Crystal; Space group; Case; Theory; Remark; Result; observed
rhombohedral Na₂TaNbO₆; R3; -1.5% (0001) biaxial strain; SevenNet-0+D3(BJ) (machine-learned potential); -; "energy relative to the unstrained cell 4.007 meV/atom; mean in-plane stress, positive in tension -3.546 GPa"; -
AuCuIn8; C222; -3% biaxial strain in the (001) plane; GGA-PBEsol; -; mean in-plane stress, positive in tension -2.935 GPa; -
cubic GeBr₄; P-43m; -; rev-vdW-DF2; -; calculated band gap 1.89 eV; -
monoclinic IrPt₃Si₄; Pm; -; GGA-PBE; -; formation energy -0.68 eV per atom; -
tetragonal AsF₄I; P4/nmm; -; LDA; doubtful: it relaxed to a cell whose proportions differ from the given one's by over 8%; volume 17.6 Å³ per atom; -
HgLaTe2; R-3m; -; SevenNet-0 (machine-learned potential); -; "elastic constant C11 26.07 GPa; elastic constant C12 18.20 GPa; elastic constant C13 6.91 GPa; elastic constant C33 15.84 GPa; elastic constant C44 -15.95 GPa"; -
trigonal Pb₃HfZrTiO₉; P3m1; -; PBE0; -; calculated smallest direct gap 4.888 eV; -
GeSSe; -; sheet; GGA-PBE; -; lowest optical phonon at the zone centre (negative if imaginary) 126.7 cm⁻¹; -
tetragonal FeAu₂Ni; P4/mmm; -; GGA-PBE; -; "density of states within about 0.2 eV of the Fermi level 0.749 states/eV per atom; mean Fermi velocity 3.775 10⁵ m/s; spin polarisation near the Fermi level -46.88 %; largest spin moment on one atom 2.952 μB"; -
rhombohedral Sc₂LaAlO₆; R3; -; GGA-PBEsol; -; calculated band gap 4.35 eV; -
HfSn₂Se₆; -; two-dimensional (2D) nanosheet, strained +0.75% along both in-plane axes; GGA-PBEsol; -; "energy relative to the unstrained cell 0.944 meV/atom; mean in-plane stress, positive in tension 0.562 N/m"; -
B-type Sc₂O₃; -; uniaxial [001] strain of +1.5%; GGA-PBE; -; calculated smallest direct gap 3.802 eV; unstrained Sc2O3 (Ia-3): band gap = 5.7 eV
tetragonal PbCuO₂; P4mm; -; rev-vdW-DF2; -; "density 8.439 g/cm³; mean distance to the nearest neighbour 2.077 Å; lattice constant a 3.906 Å; lattice constant c 3.905 Å; mean distance from the Cu site to its 4 nearest neighbours 1.966 Å"; -
orthorhombic K₂NiAlF₇; Imma; -; PBE+U; -; formation energy -3.22 eV per atom; -
TiF2Cl2; Cmmm; -; LDA; doubtful; electron effective mass 1.36 electron masses; -
orthorhombic Cd₅Hg₂SeTe₆; Imm2; +2% (001) biaxial strain; r²SCAN; -; "lattice constant a 4.697 Å; lattice constant b 32.83 Å; lattice constant c 6.304 Å; density 6.177 g/cm³; mean distance to the nearest neighbour 2.799 Å; shortest distance from Te to its first shell of neighbours 2.838 Å"; -
orthorhombic TaNiSi₄; F222; -; LAK; -; density of states within about 0.2 eV of the Fermi level 0.603 states/eV per atom; -
SrTaP2Br; Ima2; -; GGA-PBEsol; -; "density 5.620 g/cm³; mean distance to the nearest neighbour 2.572 Å; lattice constant a 9.626 Å; lattice constant b 7.122 Å; lattice constant c 7.075 Å; mean distance from the Br site to its 4 nearest neighbours 2.980 Å"; -
orthorhombic GaInPSb; Pmm2; -; MACE-MPA-0 (machine-learned potential); -; bulk modulus 53 GPa; -
tetragonal VFe₂Al; I4/mmm; in the MnFe₂Al lattice; GGA-PBEsol; -; bulk modulus 263 GPa; -
rhombohedral CdIn₄As₄S; R3m; -; r²SCAN; -; volume 28.0 Å³ per atom; -
hexagonal ZrSiC₂; P6₃mc; -3% equibiaxial strain in (0001), other strain components zero; GGA-PBEsol; -; "mean distance to the nearest neighbour 1.939 Å; shortest distance from C to its first shell of neighbours 1.879 Å; longest distance from C to its first shell of neighbours 2.081 Å"; -
Bi2FeAlO6; Pmm2; +2% biaxial strain in the (001) plane; HSE; not the ground state; calculated band gap 3.03 eV; -
rhombohedral Cs₄InNbBr₁₂; R-3m; uniaxially strained by +1.6% along [11-20], zero transverse strain; PET-MAD-S 1.6 (machine-learned potential); -; "energy relative to the unstrained cell 0.426 meV/atom; uniaxial stress, positive in tension 0.233 GPa"; -